First-principles data

DFT-LDA gives the (0001) BiSn3Au3 surface [R-3, #148] (film 12.1 angstroms in thickness) an electron work function of 4.8 eV. r2SCAN meta-GGA gives the (010) surface of FeIr4Rh3 [C2/m] (4.0 Å film) (remark: doubtful) an electron work function of 4.6 eV. HSE06 hybrid DFT gives the (100) BiPd4Pt4 surface [I4/mmm, #139] (film 8.5 angstroms in thickness) an electron work function of 4.8 eV. HSE06 hybrid DFT predicts that the (100) Zn2SnSb2 surface [I4cm, #108] (film 4.2 angstroms in thickness) has an electron work function of 4.4 eV. GGA-PBEsol gives a slab model of the (100) surface of CuPtZr4 (thickness ~10 Å, Nb replacing the outermost Zr atoms) an electron work function of 4.1 eV. r2SCAN meta-GGA gives the (110) Co4VTi3 surface [P4/mmm, #123] (film 4.1 angstroms in thickness) (remark: doubtful) an electron work function of 4.2 eV. GGA-PBEsol predicts that the (10-10) ZnPd2Y3 surface [P-3m1, #164] (film 8.5 angstroms in thickness) has an electron work function of 3.3 eV. r²SCAN+SOC gives the (001) surface of MoPd12 [Im-3] (3.7 Å film) an electron work function of 4.7 eV. PBEsol+SOC predicts that the (100) CoRh4 surface [C2/m, #12] (film 11.4 angstroms in thickness) has an electron work function of 5.0 eV. BEEF-vdW gives the (100) InRh2U2 surface [P4/mbm, #127] (film 11.3 angstroms in thickness) an electron work function of 3.4 eV. In the lab, Au (Fm-3m) shows a work function of 5.31 eV (photoelectric). r2SCAN meta-GGA predicts that the (11-20) hcp gold surface [P63/mmc, #194] (film 5.7 angstroms in thickness) has an electron work function of 5.1 eV. r²SCAN+D4 gives the (11-20) surface of SrLaZn2Si2 [P-3m1] (4.2 Å film) an electron work function of 3.1 eV.